Q: What does LAK + Landauer transport give for an interlayer of oxygen (2.4 atoms/nm²) sandwiched between two (001) surfaces of C49-type ZrSi2 (stack given from the bottom upwards, close-packed rows aligned) (remark: the same calculation in r2SCAN missed its lab check on sharp joins of pure metals; an idealized interface; may not be converged)?
A: The AR is 1.04 fΩ m², the 1 − T̄ (T̄ = mean electron transmission probability) is 27.9 % and the area-normalised Landauer conductance, G/A is 0.2680 ×10¹⁵ S/m².

Q: What does LAK + Landauer transport give for the (101) twin boundary in C54 TiSi2 (with a the shortest axis and c the longest) (remark: the same calculation in r2SCAN missed its lab check on pure metals' clean boundaries)?
A: The AR is 0.935 fΩ m², the 1 − T̄ (T̄ = mean electron transmission probability) is 37.7 % and the area-normalised Landauer conductance, G/A is 0.4032 ×10¹⁵ S/m².

Task: estimate the LAK + Landauer transport result for the MnP-type NiSi(010) / about 10 Å of melt-quenched TiN / MnP-type NiSi(010) junction (most stable of 3 small samples, stacking sequence given bottom to top, close-packed rows aligned) (remark: the same calculation in r2SCAN missed its lab check on sharp joins of pure metals; a learned potential made the glass).
Answer: AR 6.32 fΩ m², 1 − T̄ (T̄ = mean electron transmission probability) 78.0 % and area-normalised Landauer conductance, G/A 0.1235 ×10¹⁵ S/m²

Task: estimate the PBEsol + Landauer transport result for the hcp Ru(0001) / 7.1 C atoms per nm² / fcc Rh(111) junction (listed from the bottom up, strained by up to 0.3%, close-packed rows parallel) (remark: the same calculation in r2SCAN missed its lab check on sharp joins of pure metals; an idealized interface; a lower structure may exist).
Answer: AR 0.522 fΩ m², mean electron reflectivity seen from the lower Ru 43.9 %, electron reflection coefficient R (mean), top Rh side incidence 55.9 % and area-normalised Landauer conductance, G/A 0.9568 ×10¹⁵ S/m²